First-principles data

| formula | symmetry | case | method | remark | surface formation energy [J m-2] |
|---|---|---|---|---|---|
| TaTcIrAl intermetallic | F-43m | (110) surface, slab thickness = 6.5 Å | r²SCAN+SOC | doubtful: it includes the strain energy of another functional's geometry | 2.88 |
| Ag<sub>2</sub>CdSiS<sub>3</sub>Te (010) surface | Cm | slab thickness = 3.9 Å | DFT-HSE06 | - | 0.33 |
| CoPS (001) surface | P2<sub>1</sub>/c | slab thickness = 13.3 Å | r²SCAN+rVV10 | - | 1.37 |
| Pd<sub>4</sub>CuAl<sub>3</sub> intermetallic | P4/mmm | (110) surface, slab thickness = 6.4 Å | DFT-PBEsol | - | 1.48 |
| ScRh<sub>4</sub>Ga<sub>3</sub> intermetallic | R-3m | (10-10) surface, slab thickness = 6.2 Å | DFT-PBEsol | - | 1.99 |
| MgBe2S3 | Cc | (010) surface, 10.9 Å film | DFT-HSE06 | - | 0.59 |
| calcium iridium boride CaIrB | C2/m | (110) surface, slab thickness = 10.9 Å | HISS | doubtful: it includes the strain energy of another functional's geometry | 1.20 |
| ordered W<sub>0.75</sub>Mo<sub>0.25</sub> (100) surface | I4/mmm | slab thickness = 8.9 Å | EAM (force field) | - | 2.46 |
| Ti<sub>2</sub>TaMn<sub>3</sub> intermetallic | P4/mmm | (110) surface, slab thickness = 4.2 Å | WC | doubtful: it includes the strain energy of another functional's geometry | 3.00 |
| CoSn<sub>4</sub> intermetallic | I4<sub>1</sub>/acd | (001) surface, slab thickness = 17.3 Å | DFT-PBEsol | - | 0.61 |
| TiAu<sub>2</sub>Al intermetallic | P4/mmm | (110) surface, slab thickness = 6.5 Å | PBEsol+SOC | doubtful: it includes the strain energy of another functional's geometry | 1.35 |
| lanthanum nickel silicide La<sub>3</sub>Ni<sub>4</sub>Si<sub>2</sub> | C2/m | (110) surface, slab thickness = 14.9 Å | DFT-r2SCAN | - | 1.30 |
| hP6-WB<sub>2</sub> (10-10) surface | - | slab thickness = 10.1 Å | WC | doubtful: it includes the strain energy of another functional's geometry | 3.39 |
| niobium nitride Nb<sub>3</sub>N<sub>2</sub> | R-3c | (10-11) surface, slab thickness = 8.7 Å | DFT (LDA) | doubtful: it includes the strain energy of another functional's geometry | 2.94 |
| barium palladium germanide BaPdGe | P2<sub>1</sub>3 | (001) surface, slab thickness = 13.5 Å | rev-vdW-DF2 | doubtful: it includes the strain energy of another functional's geometry | 0.99 |
| Pt3Ga | I4/mcm | (101) surface, 4.5 Å film | TM | doubtful: it includes the strain energy of another functional's geometry | 2.02 |